First-principles data

When sodium protactinium selenide (NaPaSe₂) [R3̄m] is calculated with r2SCAN+rVV10, the unscreened plasma energy of free electrons is 1.17 eV, the lowest plasmon is 15.04 eV, the sunlight absorbed by an opaque piece is 73 %, the daylight through a 10 nm film is 80 % and the mean interband ε2 from 800 to 2500 nm is 9.6.
We ran DFT-r2SCAN on Er5Ni2Te2 [Cmcm] and found that its unscreened plasma energy of free electrons is 1.68 eV, its least unscreened plasma energy over polarisations is 1.32 eV, its lowest plasmon is 14.93 eV, its sunlight absorbed by an opaque piece is 53 %, its daylight through a 10 nm film is 37 % and its width of hyperbolic range is 0.00 eV.
We ran DFT-r2SCAN on the Ni-Ir-In compound NiIr₄In₅ [P4/mmm] and found that its unscreened plasma energy of free electrons is 5.40 eV, its least unscreened plasma energy over polarisations is 5.07 eV, its lowest plasmon is 14.69 eV, its plasmonic quality −ε1/ε2 at 633 nm is 0.06, its sunlight absorbed by an opaque piece is 42 % and its daylight through a 10 nm film is 35 %.
When magnesium nickel silicide (Mg₃Ni₂Si₄) [C2/m] is calculated with DFT-r2SCAN, the unscreened plasma energy of free electrons is 4.90 eV, the least unscreened plasma energy over polarisations is 3.27 eV, the lowest plasmon is 16.77 eV, the sunlight absorbed by an opaque piece is 42 %, the daylight through a 10 nm film is 26 % and the width of hyperbolic range is 0.00 eV.
When the La-Zn-Al compound La₃Zn₂Al [P3̄m1] is calculated with DFT-r2SCAN, the unscreened plasma energy of free electrons is 3.05 eV, the lowest plasmon is 11.85 eV, the plasmonic quality −ε1/ε2 at 633 nm is 0.15, the sunlight absorbed by an opaque piece is 38 %, the daylight through a 10 nm film is 19 % and the width of hyperbolic range is 0.00 eV.
We ran DFT-r2SCAN on the Zr-Ta-Mo compound ZrTa₅Mo₆ [Immm] and found that its unscreened plasma energy of free electrons is 7.09 eV, its least unscreened plasma energy over polarisations is 6.50 eV, its lowest plasmon is 11.11 eV, its plasmonic quality −ε1/ε2 at 633 nm is 0.17, its sunlight absorbed by an opaque piece is 33 % and its daylight through a 10 nm film is 27 %.
We ran DFT-r2SCAN on the V-Fe compound V₄Fe [C2/m] and found that its unscreened plasma energy of free electrons is 4.92 eV, its least unscreened plasma energy over polarisations is 4.72 eV, its lowest plasmon is 10.46 eV, its plasmonic quality −ε1/ε2 at 633 nm is 0.11, its sunlight absorbed by an opaque piece is 35 % and its daylight through a 10 nm film is 17 %.
We ran DFT-r2SCAN on the Ca-Ag-Ga compound Ca₂AgGa₇ [P4mm] and found that its unscreened plasma energy of free electrons is 5.14 eV, its least unscreened plasma energy over polarisations is 1.62 eV, its lowest plasmon is 13.03 eV, its plasmonic quality −ε1/ε2 at 633 nm is 0.08, its sunlight absorbed by an opaque piece is 37 % and its daylight through a 10 nm film is 15 %.
When scandium cobalt antimonide (ScCo₂Sb) [Fm3̄m] is calculated with DFT-r2SCAN, the unscreened plasma energy of free electrons is 2.80 eV, the lowest plasmon is 18.00 eV, the sunlight absorbed by an opaque piece is 53 %, the daylight through a 10 nm film is 14 % and the mean interband ε2 from 800 to 2500 nm is 6.2.
When VRhIr4 [Cmmm] is calculated with DFT-r2SCAN, the unscreened plasma energy of free electrons is 5.85 eV, the least unscreened plasma energy over polarisations is 4.65 eV, the plasmonic quality −ε1/ε2 at 633 nm is 0.32, the sunlight absorbed by an opaque piece is 26 %, the daylight through a 10 nm film is 8 % and the width of hyperbolic range is 0.00 eV.
We ran DFT-r2SCAN on the Yb-Pt-In compound YbPtIn₂ [Cmcm] and found that its unscreened plasma energy of free electrons is 4.01 eV, its least unscreened plasma energy over polarisations is 3.67 eV, its lowest plasmon is 12.12 eV, its plasmonic quality −ε1/ε2 at 633 nm is 0.20, its sunlight absorbed by an opaque piece is 40 % and its daylight through a 10 nm film is 27 %.
When the Au-In-Ga compound Au₂InGa [P2₁/m] is calculated with DFT-r2SCAN, the unscreened plasma energy of free electrons is 6.95 eV, the least unscreened plasma energy over polarisations is 6.17 eV, the lowest plasmon is 10.68 eV, the plasmonic quality −ε1/ε2 at 633 nm is 1.1, the sunlight absorbed by an opaque piece is 20 % and the daylight through a 10 nm film is 16 %.